First-principles data

At the r2SCAN meta-GGA level, the (01-2) surface of CuAl3SiAs4Se [P1] shows a specific surface energy of 0.73 J/m2.
According to r2SCAN meta-GGA, the (1 1 2) surface of ordered CdTe0.5S0.5 [P-4m2, #115] has a specific surface energy of 0.29 J/m2.
At the r2SCAN meta-GGA level, the (1 0 0) surface of NaAl4W3Re4O27 [Pc, #7] shows a specific surface energy of 0.85 J/m2.
At the r2SCAN meta-GGA level, the (1 1 0) surface of TlAuS [C2/m, #12] (remark: perhaps lowered by a distortion) shows a specific surface energy of 0.17 J/m2.
According to r²SCAN+D4, the (1 1 1) surface of (BF3)(CF4)2(SeF4) [P1, #1] has a specific surface energy of 0.08 J/m2.
According to r2SCAN meta-GGA, the (011) surface of Re8OsIr [Amm2] has a specific surface energy of 3.44 J/m2.
At the r2SCAN meta-GGA level, the (110) surface of Re3Ni [Pm-3m] (no spin) shows a specific surface energy of 3.29 J/m2.
At the r2SCAN meta-GGA level, the (100) surface of BeCdSi2P4 [I-4] shows a specific surface energy of 0.88 J/m2.
At the r²SCAN+rVV10 level, the (100) surface of RaPo [Fm-3m] shows a specific surface energy of 0.34 J/m2.
At the r2SCAN meta-GGA level, the (3 0 -1) surface of Al3Te5 [P21/c, #14] shows a specific surface energy of 0.30 J/m2.
According to r2SCAN meta-GGA, the (0 0 1) surface of YW2Si2C [P4/mmm, #123] has a specific surface energy of 1.57 J/m2.
At the r2SCAN meta-GGA level, the (1 0 -1) surface of Tb4Hf3O12 [P-1, #2] shows a specific surface energy of 1.06 J/m2.
At the r2SCAN meta-GGA level, the (101) surface of GdBiFe2O6 [Pm] (remark: may be polar) shows a specific surface energy of 1.05 J/m2.
According to r²SCAN+D4, the (11-20) surface of GaGeSe [P3m1] has a specific surface energy of 0.84 J/m2.
At the r2SCAN meta-GGA level, the (101) surface of Ni2Pt [Immm] shows a specific surface energy of 1.81 J/m2.
At the r²SCAN+rVV10 level, the (1 0 0) surface of YAlSe2S [Pnma, #62] shows a specific surface energy of 0.74 J/m2.
At the r2SCAN meta-GGA level, the (1 0 0) surface of AlTiNbO6 [P42nm, #102] shows a specific surface energy of 1.11 J/m2.
At the r²SCAN+U level, the (110) surface of Nb2VO4 [Pnnm] shows a specific surface energy of 1.81 J/m2.
At the r²SCAN+rVV10 level, the (11-26) surface of RhIrSe3 [R-3, #148] shows a specific surface energy of 1.21 J/m2.
According to DFT (PBEsol), the (10-11) surface of ThPt4Si [P6/mmm] has a specific surface energy of 1.48 J/m2.
According to r²SCAN+rVV10, the (0001) surface of ScSiS3 [P-31m, #162] has a specific surface energy of 0.13 J/m2.
At the r2SCAN meta-GGA level, the (1 0 0) surface of Ba2Te7O16 [C2, #5] shows a specific surface energy of 0.34 J/m2.
According to r2SCAN meta-GGA, the (1 0 0) surface of LiNbO2F2 [P21, #4] (remark: may be polar) has a specific surface energy of 2.16 J/m2.
According to DFT (PBEsol), the (31-2) surface of Cs2Bi2V2WO12 [C2/c] has a specific surface energy of 0.31 J/m2.